Computed values

We ran DFT (r2SCAN) on the trigonal GaAlN2 (11-20) surface in P3m1 and found that its surface energy is 2.21 J/m2.
When the monoclinic MgCdP2S6 (001) surface in C2 is calculated with band alignment in G0W0 (on r²SCAN's bands), the ionisation energy by G0W0 is 7.58 eV and the electron affinity by G0W0 at the most stable face is 3.58 eV.
We ran DFT (r2SCAN) on rhombohedral La2Pd6B in R-3m and found that its volume is 17.5 Å³/atom.
We ran DFT (r2SCAN) on triclinic Mn11NiP23N in P1 (remark: the magnetic order is undecided) and found that its largest atomic moment is 2.58 μB, its magnetisation is 0.10 T, its size of the spin polarisation at Fermi level is 2 % and its lead of parallel spins over the best other order is -37 meV per magnetic atom.